Relaxed structures from a DFT study of an Al vacancy near the interface of pseudomorphic Al0.25Ga0.75N on GaN(0001)

They can include metastable forms and reference structures, such as a clean host or a free molecule. Learned potentials proposed many of the starting structures, and made any amorphous part.

A periodic cell (Al39Ga280N320, charge -3), relaxed in HSE06:
639
Lattice="12.7344 11.0283 0 -12.7344 11.0283 0 0 0 25.7721" pbc="T T T"
N -0.001 1.84 0.701
N -4.779 4.594 0.712
N -1.592 4.595 0.71
N 1.589 4.595 0.701
N 4.776 4.595 0.701
N -6.368 7.351 0.666
N -3.185 7.355 0.711
N -0.002 7.353 0.666
N 3.182 7.356 0.71
N 6.367 7.353 0.666
N -11.142 10.109 0.701
N -7.962 10.109 0.701
N -4.774 10.108 0.709
N -1.595 10.108 0.712
N 1.592 10.109 0.713
N 4.772 10.109 0.713
N 7.959 10.108 0.712
N 11.139 10.108 0.709
N -9.552 12.867 0.652
N -6.369 12.868 0.701
N -3.184 12.867 0.666
N -0.001 12.868 0.714
N 3.182 12.866 0.67
N 6.366 12.868 0.714
N 9.548 12.867 0.666
N -4.777 15.623 0.71
N -1.59 15.622 0.712
N 1.589 15.621 0.713
N 4.776 15.621 0.713
N -3.184 18.383 0.711
N -0.001 18.379 0.666
N 3.182 18.381 0.71
Ga -3.184 3.671 1.334
Ga 0.001 3.675 1.339
Ga 3.182 3.67 1.323
Ga -4.781 6.436 1.335
Ga -1.588 6.436 1.334
Ga 1.586 6.434 1.329
Ga 4.779 6.434 1.329
Ga -9.552 9.193 1.339
Ga -6.37 9.186 1.329
Ga -3.185 9.19 1.347
Ga -0.001 9.184 1.336
Ga 3.182 9.19 1.349
Ga 6.366 9.184 1.336
Ga 9.55 9.19 1.347
Ga -1.599 11.95 1.336
Ga 1.595 11.95 1.338
Ga 4.77 11.95 1.338
Ga 7.963 11.95 1.336
Ga -11.138 11.951 1.323
Ga -7.966 11.951 1.323
Ga -4.774 11.951 1.329
Ga 11.139 11.951 1.329
Ga -6.37 14.704 1.339
Ga -3.185 14.699 1.334
Ga -0.001 14.704 1.35
Ga 3.182 14.699 1.337
Ga 6.366 14.704 1.35
Ga -4.781 17.464 1.334
Ga -1.588 17.465 1.335
Ga 1.586 17.465 1.334
Ga 4.779 17.465 1.334
Ga 0 20.214 1.329
N -3.186 3.674 3.29
N -0.001 3.677 3.291
N 3.182 3.674 3.28
N -4.778 6.434 3.291
N -1.592 6.435 3.289
N 1.588 6.435 3.286
N 4.776 6.435 3.286
N -9.552 9.19 3.291
N -6.368 9.188 3.286
N -3.184 9.19 3.298
N -0.001 9.189 3.292
N 3.182 9.191 3.3
N 6.366 9.189 3.292
N 9.549 9.19 3.298
N -11.142 11.949 3.28
N -7.962 11.949 3.28
N -4.774 11.949 3.286
N -1.595 11.948 3.292
N 1.592 11.948 3.294
N 4.772 11.948 3.294
N 7.959 11.948 3.292
N 11.139 11.949 3.286
N -6.368 14.705 3.291
N -3.184 14.702 3.29
N -0.001 14.704 3.301
N 3.182 14.702 3.294
N 6.366 14.704 3.301
N -4.778 17.463 3.289
N -1.591 17.462 3.291
N 1.588 17.462 3.29
N 4.776 17.462 3.29
N -0.001 20.216 3.286
Ga 0.001 1.837 3.925
Ga -4.775 4.596 3.933
Ga -1.593 4.595 3.928
Ga 1.593 4.595 3.925
Ga 4.772 4.595 3.925
Ga 3.182 7.35 3.929
Ga -6.369 7.354 3.934
Ga -3.185 7.351 3.933
Ga -0.001 7.351 3.934
Ga 6.365 7.351 3.934
Ga -11.144 10.112 3.925
Ga -7.96 10.112 3.925
Ga -4.779 10.111 3.928
Ga -1.593 10.109 3.933
Ga 1.59 10.109 3.934
Ga 4.775 10.109 3.934
Ga 7.958 10.109 3.933
Ga 11.143 10.111 3.928
Ga -9.552 12.867 3.926
Ga -6.37 12.865 3.925
Ga -3.186 12.866 3.934
Ga -0.002 12.865 3.934
Ga 3.182 12.866 3.938
Ga 6.367 12.865 3.934
Ga 9.551 12.866 3.934
Ga -4.777 15.624 3.928
Ga -1.595 15.624 3.933
Ga 1.591 15.625 3.934
Ga 4.774 15.625 3.934
Ga -3.185 18.38 3.933
Ga -0.001 18.382 3.934
Ga 3.182 18.381 3.928
N -0.001 1.838 5.875
N -4.777 4.596 5.886
N -1.595 4.597 5.879
N 1.591 4.596 5.875
N 4.773 4.596 5.875
N -6.369 7.352 5.884
N -3.185 7.352 5.885
N -0.002 7.352 5.885
N 3.182 7.352 5.88
N 6.367 7.353 5.885
N -11.145 10.11 5.875
N -7.959 10.11 5.875
N -4.777 10.109 5.88
N -1.593 10.109 5.886
N 1.59 10.109 5.888
N 4.775 10.109 5.888
N 7.958 10.109 5.886
N 11.141 10.109 5.88
N -9.552 12.867 5.872
N -6.368 12.866 5.875
N -3.185 12.867 5.884
N -0.001 12.865 5.888
N 3.182 12.866 5.89
N 6.366 12.865 5.888
N 9.549 12.867 5.884
N -4.775 15.625 5.879
N -1.593 15.624 5.886
N 1.591 15.623 5.887
N 4.774 15.623 5.887
N -3.184 18.381 5.885
N -0.001 18.38 5.884
N 3.182 18.379 5.88
Ga -3.183 3.677 6.528
Ga 0 3.676 6.521
Ga 3.182 3.674 6.525
Ga -4.777 6.434 6.53
Ga -1.593 6.432 6.529
Ga 1.592 6.431 6.526
Ga 4.773 6.431 6.526
Ga -9.552 9.192 6.521
Ga -6.37 9.193 6.526
Ga -3.188 9.191 6.53
Ga -0.003 9.189 6.53
Ga 3.182 9.187 6.531
Ga 6.367 9.189 6.53
Ga 9.553 9.191 6.53
Ga -11.141 11.949 6.525
Ga -7.963 11.949 6.525
Ga -4.78 11.947 6.526
Ga -1.595 11.947 6.53
Ga 1.589 11.946 6.53
Ga 4.775 11.946 6.53
Ga 7.96 11.947 6.53
Ga 11.145 11.947 6.526
Ga -6.37 14.704 6.521
Ga -3.187 14.705 6.528
Ga -0.002 14.705 6.53
Ga 3.182 14.705 6.53
Ga 6.367 14.705 6.53
Ga -4.776 17.46 6.529
Ga -1.593 17.463 6.53
Ga 1.591 17.464 6.528
Ga 4.773 17.464 6.528
Ga 0 20.221 6.526
N -3.185 3.677 8.477
N -0.004 3.679 8.464
N 3.182 3.676 8.465
N -4.777 6.433 8.479
N -1.595 6.434 8.478
N 1.591 6.435 8.471
N 4.774 6.435 8.471
N -9.552 9.187 8.464
N -6.367 9.19 8.47
N -3.187 9.191 8.482
N -0.003 9.191 8.48
N 3.182 9.188 8.483
N 6.368 9.191 8.48
N 9.552 9.191 8.482
N -11.143 11.948 8.465
N -7.961 11.948 8.465
N -4.776 11.946 8.47
N -1.594 11.947 8.48
N 1.59 11.946 8.482
N 4.775 11.946 8.482
N 7.958 11.947 8.48
N 11.141 11.946 8.47
N -6.365 14.707 8.464
N -3.185 14.705 8.477
N -0.001 14.704 8.483
N 3.182 14.704 8.481
N 6.366 14.704 8.483
N -4.775 17.462 8.478
N -1.592 17.461 8.479
N 1.591 17.461 8.478
N 4.774 17.461 8.478
N -0.002 20.218 8.47
Ga 0.004 1.839 9.123
Ga -4.773 4.596 9.125
Ga -1.589 4.593 9.125
Ga 1.593 4.591 9.123
Ga 4.772 4.591 9.123
Ga 0.001 7.348 9.124
Ga 3.182 7.342 9.129
Ga 6.363 7.348 9.124
Ga -6.37 7.358 9.124
Ga -3.185 7.352 9.126
Ga -11.141 10.114 9.123
Ga -7.963 10.114 9.123
Ga -4.785 10.114 9.129
Ga -1.595 10.109 9.126
Ga 1.589 10.106 9.126
Ga 4.776 10.106 9.126
Ga 7.96 10.109 9.126
Ga 11.15 10.114 9.129
Ga -9.552 12.867 9.143
Ga -6.373 12.867 9.123
Ga -3.192 12.865 9.124
Ga -0.003 12.864 9.124
Ga 3.182 12.865 9.121
Ga 6.368 12.864 9.124
Ga 9.556 12.865 9.124
Ga -4.781 15.622 9.125
Ga -1.597 15.624 9.125
Ga 1.591 15.627 9.124
Ga 4.774 15.627 9.124
Ga -3.185 18.38 9.126
Ga 0 18.386 9.124
Ga 3.182 18.387 9.125
N -11.141 10.099 11.05
N -7.963 10.099 11.05
N -0.009 1.847 11.05
N -4.776 4.595 11.076
N -1.601 4.601 11.074
N 1.579 4.6 11.05
N 4.785 4.6 11.05
N 3.182 7.345 11.077
N -6.369 7.351 11.069
N -3.188 7.352 11.077
N -0.003 7.354 11.069
N 6.368 7.354 11.069
N -4.785 10.114 11.077
N -1.594 10.112 11.077
N 1.588 10.108 11.078
N 4.777 10.108 11.078
N 7.958 10.112 11.077
N 11.149 10.114 11.077
N -9.552 12.867 11.066
N -6.36 12.875 11.05
N -3.184 12.867 11.068
N 0 12.862 11.077
N 3.182 12.864 11.072
N 6.365 12.862 11.077
N 9.549 12.867 11.068
N -4.768 15.629 11.074
N -1.593 15.623 11.076
N 1.593 15.622 11.077
N 4.772 15.622 11.077
N -3.182 18.38 11.077
N -0.001 18.379 11.069
N 3.182 18.371 11.074
Ga -3.18 3.672 11.72
Ga 0.009 3.672 11.709
Ga -4.782 6.437 11.72
Ga -1.591 6.434 11.721
Ga 1.59 6.414 11.736
Ga 4.775 6.414 11.736
Ga -9.552 9.203 11.709
Ga -6.386 9.2 11.735
Ga -3.196 9.196 11.711
Ga -0.005 9.184 11.72
Ga 3.182 9.178 11.711
Ga 6.37 9.184 11.72
Ga 9.561 9.196 11.711
Ga 1.592 11.944 11.719
Ga 4.773 11.944 11.719
Ga -4.795 11.957 11.735
Ga -1.602 11.95 11.72
Ga 7.966 11.95 11.72
Ga 11.16 11.957 11.735
Ga -6.378 14.7 11.709
Ga -3.189 14.701 11.72
Ga -0.002 14.704 11.707
Ga 3.182 14.702 11.718
Ga 6.367 14.704 11.707
Ga -4.779 17.462 11.721
Ga -1.587 17.465 11.72
Ga 1.589 17.467 11.719
Ga 4.776 17.467 11.719
Ga 0.017 20.229 11.735
Ga 3.182 3.665 11.773
Ga -11.133 11.954 11.773
Ga -7.971 11.954 11.773
N 3.182 3.904 13.606
N -9.552 9.174 13.65
N -11.338 11.835 13.606
N -7.766 11.835 13.606
N -3.192 3.643 13.678
N -0.015 3.685 13.65
N -4.804 6.434 13.678
N -1.573 6.457 13.679
N 1.528 6.501 13.68
N 4.837 6.501 13.68
N -6.345 9.103 13.68
N -3.185 9.191 13.656
N -0.013 9.173 13.679
N 3.182 9.196 13.655
N 6.377 9.173 13.679
N 9.55 9.191 13.656
N -4.691 11.968 13.68
N -1.606 11.971 13.678
N 1.625 11.964 13.678
N 4.74 11.964 13.677
N 7.971 11.971 13.678
N 11.055 11.968 13.68
N -6.355 14.713 13.65
N -3.178 14.672 13.678
N 0.003 14.701 13.655
N 3.182 14.663 13.678
N 6.362 14.701 13.655
N -4.796 17.486 13.679
N -1.566 17.462 13.678
N 1.562 17.466 13.679
N 4.803 17.466 13.679
N -0.025 20.131 13.68
Ga 0.022 1.828 14.283
Ga -4.776 4.588 14.294
Ga -1.583 4.591 14.291
Ga 1.611 4.584 14.283
Ga 4.754 4.584 14.283
Al -6.364 7.338 14.282
Ga 3.182 7.334 14.28
Ga -3.191 7.356 14.292
Al -0.013 7.366 14.281
Al 6.377 7.366 14.281
Ga -11.142 10.134 14.283
Ga -7.962 10.134 14.283
Ga -4.795 10.118 14.281
Ga -1.605 10.116 14.292
Ga 1.591 10.103 14.291
Ga 4.773 10.103 14.291
Ga 7.97 10.116 14.292
Ga 11.16 10.118 14.281
Ga -6.391 12.856 14.283
Al -3.173 12.868 14.282
Ga 0.006 12.867 14.294
Al 3.182 12.863 14.28
Ga 6.359 12.867 14.294
Al 9.538 12.868 14.282
Ga -4.787 15.619 14.291
Ga -1.594 15.617 14.294
Ga 1.591 15.621 14.294
Ga 4.774 15.621 14.294
Ga -3.178 18.384 14.292
Al -0.006 18.366 14.282
Ga 3.182 18.393 14.292
N -6.366 7.338 16.181
N -0.011 7.364 16.18
N 3.182 7.391 16.249
N 6.376 7.364 16.18
N -4.746 10.091 16.249
N 11.111 10.091 16.249
N -3.172 12.869 16.181
N 3.182 12.865 16.177
N 9.537 12.869 16.181
N -0.003 18.366 16.181
N -0.021 1.878 16.255
N -4.81 4.574 16.255
N -1.569 4.582 16.255
N 1.546 4.595 16.255
N 4.819 4.595 16.254
N -3.189 7.388 16.253
N -11.119 10.072 16.255
N -7.985 10.072 16.255
N -1.626 10.097 16.254
N 1.62 10.094 16.252
N 4.744 10.094 16.252
N 7.991 10.097 16.254
N -6.348 12.907 16.255
N 0.004 12.901 16.254
N 6.361 12.901 16.254
N -4.801 15.61 16.255
N -1.56 15.602 16.255
N 1.562 15.601 16.254
N 4.803 15.601 16.254
N -3.181 18.416 16.253
N 3.182 18.408 16.255
N -9.552 12.867 16.568
Al 0.007 3.672 16.841
Ga 3.182 3.663 16.821
Ga -1.587 6.437 16.849
Ga 1.581 6.433 16.841
Ga 4.784 6.433 16.841
Al -9.552 9.2 16.841
Ga -6.375 9.183 16.841
Al -3.192 9.193 16.843
Al 3.182 9.185 16.843
Al 9.556 9.193 16.843
Ga -11.131 11.955 16.821
Ga -7.973 11.955 16.821
Ga -4.775 11.955 16.842
Ga 11.14 11.955 16.842
Al -6.377 14.7 16.841
Al -0.001 14.703 16.849
Al 6.365 14.703 16.849
Ga -4.783 17.465 16.849
Ga 0.005 20.211 16.841
Ga -3.181 3.668 16.851
Ga -4.784 6.435 16.852
Ga -0.006 9.184 16.851
Ga 6.37 9.184 16.851
Ga 1.599 11.949 16.852
Ga 4.766 11.949 16.852
Ga -1.6 11.954 16.853
Ga 7.965 11.954 16.853
Ga -3.188 14.696 16.851
Ga 3.182 14.695 16.852
Ga -1.586 17.463 16.852
Ga 1.585 17.467 16.85
Ga 4.78 17.467 16.85
N -0.005 3.679 18.747
N -9.552 9.184 18.747
N -3.182 9.189 18.742
N 3.182 9.196 18.741
N 9.547 9.189 18.742
N -6.364 14.707 18.747
N 0 14.703 18.745
N 6.364 14.703 18.745
N -3.187 3.639 18.815
N 3.182 3.702 18.84
N -4.807 6.446 18.815
N -1.563 6.455 18.814
N 1.552 6.469 18.811
N 4.813 6.469 18.811
N -6.359 9.138 18.811
N -0.003 9.16 18.814
N 6.368 9.16 18.814
N -11.165 11.935 18.84
N -7.939 11.935 18.84
N -4.728 11.964 18.811
N -1.619 11.968 18.815
N 1.625 11.967 18.813
N 4.74 11.967 18.813
N 7.984 11.968 18.815
N 11.092 11.964 18.811
N -3.182 14.667 18.815
N 3.182 14.665 18.814
N -4.807 17.483 18.814
N -1.563 17.474 18.815
N 1.558 17.475 18.814
N 4.807 17.475 18.814
N -0.011 20.167 18.811
Al -9.552 12.867 19.251
Ga -0.007 1.84 19.407
Ga -4.781 4.589 19.41
Ga -1.582 4.59 19.406
Ga 1.586 4.601 19.406
Ga 4.779 4.601 19.406
Al -6.366 7.349 19.408
Ga -3.185 7.36 19.408
Al -0.002 7.356 19.407
Ga 3.182 7.358 19.402
Al 6.367 7.356 19.407
Ga -11.145 10.103 19.407
Ga -7.959 10.103 19.407
Ga -4.773 10.106 19.402
Ga -1.602 10.107 19.409
Ga 1.598 10.105 19.409
Ga 4.767 10.105 19.409
Ga 7.967 10.107 19.409
Ga 11.138 10.106 19.402
Ga -6.362 12.868 19.407
Al -3.183 12.865 19.408
Ga 0.001 12.874 19.412
Al 3.182 12.866 19.412
Ga 6.364 12.874 19.412
Al 9.548 12.865 19.408
Ga -4.787 15.618 19.406
Ga -1.588 15.617 19.41
Ga 1.584 15.62 19.411
Ga 4.78 15.62 19.411
Ga -3.185 18.388 19.408
Al -0.004 18.378 19.408
Ga 3.182 18.392 19.407
N -9.552 12.867 21.239
N -6.368 7.348 21.304
N -0.004 7.357 21.303
N 6.369 7.357 21.303
N -3.181 12.867 21.304
N 3.182 12.866 21.305
N 9.545 12.867 21.304
N -0.002 18.376 21.304
N -0.012 1.881 21.378
N -4.811 4.575 21.374
N -1.566 4.58 21.373
N 1.549 4.585 21.378
N 4.816 4.585 21.378
N -3.186 7.391 21.373
N 3.182 7.393 21.37
N -11.113 10.079 21.378
N -7.991 10.079 21.378
N -4.743 10.09 21.371
N -1.626 10.092 21.373
N 1.623 10.092 21.373
N 4.742 10.092 21.373
N 7.991 10.092 21.373
N 11.108 10.09 21.371
N -6.358 12.909 21.378
N 0.001 12.903 21.375
N 6.364 12.903 21.375
N -4.804 15.608 21.373
N -1.559 15.603 21.374
N 1.559 15.602 21.374
N 4.806 15.602 21.374
N -3.183 18.419 21.373
N 3.182 18.411 21.373
Ga 3.182 3.654 21.927
Ga -11.124 11.959 21.928
Ga -7.98 11.959 21.928
Ga -3.184 3.668 21.969
Al -0.003 3.678 21.968
Ga -4.784 6.437 21.969
Ga -1.586 6.438 21.968
Ga 1.583 6.437 21.966
Ga 4.782 6.437 21.966
Al -9.552 9.188 21.968
Ga -6.369 9.182 21.967
Al -3.187 9.191 21.97
Ga -0.002 9.182 21.969
Al 3.182 9.189 21.971
Ga 6.367 9.182 21.969
Al 9.552 9.191 21.97
Ga -4.771 11.952 21.967
Ga -1.601 11.952 21.971
Ga 1.598 11.951 21.972
Ga 4.767 11.951 21.972
Ga 7.966 11.952 21.971
Ga 11.136 11.952 21.967
Al -6.366 14.706 21.968
Ga -3.185 14.696 21.969
Al -0.001 14.704 21.974
Ga 3.182 14.696 21.972
Al 6.366 14.704 21.974
Ga -4.783 17.467 21.968
Ga -1.586 17.465 21.969
Ga 1.583 17.465 21.969
Ga 4.782 17.465 21.969
Ga 0 20.21 21.967
N -3.186 3.636 23.931
N 3.182 3.635 23.909
N -0.004 3.678 23.867
N -4.811 6.452 23.931
N -1.559 6.454 23.93
N 1.556 6.457 23.929
N 4.809 6.457 23.929
N -6.366 9.149 23.93
N -9.552 9.186 23.867
N -3.184 9.19 23.867
N -0.001 9.152 23.931
N 3.182 9.193 23.868
N 6.366 9.152 23.931
N 9.548 9.19 23.867
N -11.108 11.968 23.909
N -7.996 11.968 23.909
N -4.739 11.966 23.93
N -1.626 11.967 23.932
N 1.625 11.968 23.932
N 4.739 11.968 23.932
N 7.991 11.967 23.932
N 11.104 11.966 23.93
N -6.365 14.707 23.867
N -3.184 14.665 23.931
N -0.001 14.704 23.87
N 3.182 14.664 23.932
N 6.365 14.704 23.87
N -4.811 17.483 23.93
N -1.559 17.48 23.931
N 1.556 17.479 23.931
N 4.809 17.479 23.931
N -0.004 20.177 23.93
Ga 0.003 1.841 24.514
Ga -4.78 4.593 24.529
Ga -1.588 4.593 24.527
Ga 1.591 4.59 24.514
Ga 4.774 4.59 24.514
Al -6.368 7.353 24.537
Ga -3.185 7.357 24.528
Al -0.001 7.352 24.537
Ga 3.182 7.357 24.526
Al 6.365 7.352 24.537
Ga -11.139 10.112 24.514
Ga -7.965 10.112 24.514
Ga -4.773 10.107 24.526
Ga -1.598 10.107 24.529
Ga 1.595 10.107 24.53
Ga 4.77 10.107 24.53
Ga 7.962 10.107 24.529
Ga 11.137 10.107 24.526
Al -9.552 12.867 24.518
Ga -6.373 12.869 24.514
Al -3.186 12.866 24.538
Ga -0.001 12.871 24.531
Al 3.182 12.866 24.541
Ga 6.366 12.871 24.531
Al 9.55 12.866 24.538
Ga -4.782 15.621 24.527
Ga -1.589 15.621 24.529
Ga 1.586 15.621 24.53
Ga 4.779 15.621 24.53
Ga -3.185 18.385 24.528
Al -0.001 18.381 24.537
Ga 3.182 18.386 24.527
